Crystal & Space group & System & Functional & Result \\
\hline
YCuF$_6$ & R$\bar{3}$ & neutral F monovacancy (V$_\text{F}$), 32-atom cell, from the pure elements & r2SCAN & formation energy 2.36 eV \\
CuSnBiTe$_3$ & P2$_1$/m & - & HSE06 & density of states within about 0.4 eV of the Fermi level 0.158 states/eV per atom \\